Calculated properties

## Al2GaSbAs2 (P1)
PBEsol results
Vickers hardness (empirical estimate): 5.329 GPa
longitudinal speed of sound in a polycrystal: 5.000 km/s
transverse speed of sound in a polycrystal: 2.821 km/s
elastic Debye temperature: 320.9 K

## Ga2Al5InN8 (Pm)
PBEsol results
Vickers hardness (empirical estimate): 15.72 GPa
longitudinal speed of sound in a polycrystal: 8.411 km/s
transverse speed of sound in a polycrystal: 4.743 km/s
elastic Debye temperature: 701.2 K

## Al3GaP2Sb2 (Pm)
PBEsol results
Vickers hardness (empirical estimate): 5.385 GPa
longitudinal speed of sound in a polycrystal: 5.435 km/s
transverse speed of sound in a polycrystal: 3.026 km/s
elastic Debye temperature: 346.3 K

## InBP2 (Pmc21)
PBEsol results
remark: doubtful: two programs disagree under PBEsol
Vickers hardness (empirical estimate): 6.237 GPa